DFT results

Within r2SCAN+rVV10 + harmonic transition-state theory on rescaled r2SCAN geometries and vibrations, He migration by the interstitial mechanism in Mo3Al (Pm-3n) (under 1 bar of He, as if the solution stayed dilute and no compound formed) (remark: not checked against measurements) is found to have a base-10 logarithm of the permeability in atoms per meter per second at 100 °C of -56.2, a base-10 logarithm of the permeability in atoms per meter per second at 400 °C of -24.0 and a base-10 logarithm of the permeability in atoms per meter per second at 800 °C of -9.0.
Interstitial carbon (C<sub>i</sub>) diffusion in WN (Pm-3m) (C kicks out N and occupies its site during migration, P_CH<sub>4</sub> = P_H<sub>2</sub> = 1 bar, extrapolated from infinite dilution, ignoring compound phases) was studied in r2SCAN+rVV10 + harmonic transition-state theory on rescaled r2SCAN geometries and vibrations (remark: not checked against measurements; a lower path may have been missed; reaching this path from the most stable site may cost more; beyond the dilute limit, so only a formal value), where its base-10 logarithm of the permeability in atoms per meter per second at 800 °C equals -3.3.